Computed values

r2SCAN+rVV10 shifted to the HSE06 gap run on RaMg2Se3 (Immm) finished: onset of direct absorption at 1 per μm = 3.13 eV, computed onset above band gap = 0.48 eV, onset of direct absorption at 10 per μm = 3.76 eV, direct absorption at 589 nm = 0.00 per μm, efficiency of an ideal solar cell 0.5 μm thick by direct absorption = 3.4 %